Computed values

| crystal | symmetry | case | functional | frequency below which heat is carried (50%) [cm-1] | frequency below which heat is carried (90%) [cm-1] |
|---|---|---|---|---|---|
| Er2SiO5 | P21/c, monoclinic | at 300 kelvin | DFT (r2SCAN) | 57 | 191 |
| NiFe2P3O12 | R-3c, rhombohedral | at 300 kelvin | r2SCAN+U | 65 | 175 |
| TaEuNaKO5 | P4/nmm, tetragonal | at 300 kelvin | DFT (r2SCAN) | 45 | 226 |
| Ca2ScAlS5 | Cmc21 | at 300 K | DFT (r2SCAN) | 74 | 223 |
| Ba2Ni(BO3)2 | C2/m | at 300 K | r2SCAN+U | 61 | 199 |
| NbGdO4 | P2/c, monoclinic | at 600 kelvin | DFT (r2SCAN) | 71 | 379 |
| MgGa2GeO6 | C2/c | at 300 K | DFT (r2SCAN) | 53 | 163 |
| La3ScS6 | Pnnm | at 600 K | DFT (r2SCAN) | 49 | 135 |
| Sn3O4 | P42/mbc, tetragonal | at 600 kelvin | DFT (r2SCAN) | 36 | 183 |
| TaFeMg2O6 | R3, rhombohedral | at 600 kelvin | r2SCAN+U | 62 | 138 |
| CeTeCl | P4/nmm, tetragonal | at 300 kelvin | r2SCAN+rVV10 | 66 | 178 |
| Al2Te5 | C2/m, monoclinic | at 300 kelvin | r2SCAN+rVV10 | 38 | 105 |
| Cr3Ca5O12Cl | P63, hexagonal | at 300 kelvin | r2SCAN+U | 48 | 175 |
| Ba2BiInS5 | Cmc21 | at 300 K | r2SCAN+rVV10 | 33 | 97 |
| MoIr3 | P63/mmc | at 600 K | DFT (r2SCAN) | 104 | 166 |
| GaSrAs | Pnma, orthorhombic | at 600 kelvin | r2SCAN+rVV10 | 49 | 122 |
| tetragonal Nb5Ge3 | - | at 300 kelvin | DFT (r2SCAN) | 91 | 193 |
| In4Se3 | Pnnm, orthorhombic | at 300 kelvin | r2SCAN+rVV10 | 22 | 68 |
| Na4BeAlSi4O12Cl | I-4 | at 300 K | DFT (r2SCAN) | 50 | 296 |
| AlScCO | R-3m, rhombohedral | at 300 kelvin | DFT (r2SCAN) | 96 | 295 |
| Ho2O6S | C2/c, monoclinic | at 600 kelvin | DFT (r2SCAN) | 78 | 489 |
| TaLaNaKO5 | P4/nmm, tetragonal | at 300 kelvin | DFT (r2SCAN) | 46 | 309 |
| YAg3P2S8 | C2/c | at 300 K | DFT (r2SCAN) | 23 | 69 |
| CoK6S4 | P63mc, hexagonal | at 300 kelvin | r2SCAN+rVV10 | 36 | 88 |